DFT results

polar orthorhombic Hf0.5Zr0.5O2 containing Sn on 6.25% of cation sites and uncompensated V_O on 1.56% of O sites, unstressed, a single quasi-random Hf15Zr15Sn2O63 supercell, uniform P reversal in which polar and spacer layers trade places
functional: r2SCAN+rVV10
remark: not checked against measurements; another path to the same state is lower
activation barrier for ferroelectric switching: 84.1 meV per formula unit

elementary step WOI3* + * → WI3* + O* on tetragonal WSi2(112) with Si termination
functional: RPBE//rev-vdW-DF2
remark: the surface itself rearranges; the saddle has no imaginary mode on a rigid slab
Ea from the adsorbed reactant: 0.15 eV

Ga1 N1 [P63mc, No. 186], wurtzite phase, under uniaxial tensile stress in the [10-10] direction
functional: PBEsol
Cauchy stress at 15% tensile strain: 35.6 GPa
Cauchy stress at 17.5% tensile strain: 38.2 GPa
Cauchy stress at 18.8% tensile strain: 38.4 GPa
Cauchy stress at 20% tensile strain: 38.4 GPa
Cauchy stress at 21.2% tensile strain: 36.9 GPa
Cauchy stress at 22.5% tensile strain: 32.5 GPa

H-covered Si(001)-2×1 with unrebonded SB steps, reaction SiHSiH3(g) + H* → SiH2(SiH3)* (insertion in a surface bond) at a surface Si atom at a step's edge, 4.73 nm² cell
functional: HSE06-D3(BJ)//r2SCAN+rVV10
remark: not checked against measurements; a structure isn't fully relaxed
reaction energy with the separated reactants as the zero of energy, to the product: -2.73 eV

missing oxygen atom near the interface of o-Hf0.5Zr0.5O2(100) on a-SiO2, 1.8 Å into the amorphous SiO2 from interface 1, total charge 0, reaction: Si-Si + H2O → Si-OH + H-Si
functional: r2SCAN + harmonic transition-state theory
remark: one path at one site in one model; the bonds that change differ from those named; only H's modes are counted; no tunnelling; not checked against measurements
kH/kD for the forward reaction at 125 °C: 3.7
kH/kD for the forward reaction at 400 °C: 2.3
reverse H/D kinetic isotope effect at 125 °C: 2.1
reverse H/D kinetic isotope effect at 400 °C: 1.7

gas-phase ligand exchange Ir(acac)(cod) + AlH3 → IrH(cod) + AlH2(acac), acac: acetylacetonate, cod: 1,5-cyclooctadiene
functional: PW6B95-D3(BJ)//ωB97X-D3(BJ)
remark: not checked against measurements
298 K reaction enthalpy: -69.9 kJ mol⁻¹

H loss from cyclo[CH2CH2CH2CHCH]* to the surface, giving cyclo[CH2CH2CHCHCH]* + H*, on Co(0001)
functional: RPBE//rev-vdW-DF2
remark: the reactant is unbound in this method, so this means little
Ea from the adsorbed reactant: 0.61 eV

a-In–Ga–Zn–O with cation ratio In:Ga:Zn = 2:2:1, Ga atom (bonded to 4 O at 1.83 to 1.90 Å), quenched structure 8, no defects
functional: r2SCAN
remark: such values missed their lab check; a learned potential made the glass
⁷¹Ga quadrupole coupling constant (C_Q): -13.2 MHz
asymmetry ηQ of the quadrupole coupling tensor: 0.82